Calculated properties

trigonal Bi2La3S(11-20) surface [No. 164], 6.7 Å film by HISS -> work function 3.30 eV
hexagonal TiHfSi(10-10) surface [No. 189], 12.0 Å film by HSE -> work function 3.78 eV
Al2NbTa2, (100)-oriented film, about 14 Å thick (on the ordered crystal's own axes) by GGA-PBEsol -> work function 4.41 eV
monoclinic Pd8BaP2(001) surface [No. 12], 15.0 Å film by HSE -> work function 4.74 eV